Task: estimate the r2SCAN+rVV10 result for the (111̄) PtTe₄ surface in C2/m, No. 12.
Answer: electron work function 4.6 eV

Task: estimate the r2SCAN+rVV10 result for the (013) MgSb₂ surface in Immm, No. 71.
Answer: electron work function 4.6 eV

Task: estimate the r2SCAN result for the (0001) surface of BaLaS2 in R-3m.
Answer: electron work function 2.5 eV

Task: estimate the r2SCAN result for the (101) RhPt₄ surface in I4/m, No. 87.
Answer: electron work function 5.1 eV

Q: What does r2SCAN give for the (0001) Ca₅Si₃ surface in P6₃/mcm, No. 193?
A: The electron work function is 2.7 eV.

Task: estimate the r2SCAN result for the (123) Ni₅Be₄Si₂ surface in Immm, No. 71 (ISPIN = 1).
Answer: electron work function 5.1 eV

Q: What does r2SCAN give for the (213̄0) LaNi₂Ir₃ surface in P6/mmm, No. 191 (ISPIN = 1)?
A: The electron work function is 3.8 eV.

Q: What does r2SCAN give for the (100) MnFe₂Co surface in I4/mmm, No. 139?
A: The electron work function is 4.5 eV.